Simulation summary

When a Ta interstitial defect (Taᵢ) in zinc-blende BP (charge +1) is calculated with r2SCAN, the on-site force constant of Ta (softest direction) is 32.3 eV/Å², the on-site force constant of Ta (intermediate direction) is 32.3 eV/Å² and the on-site force constant of Ta (stiffest direction) is 48.0 eV/Å².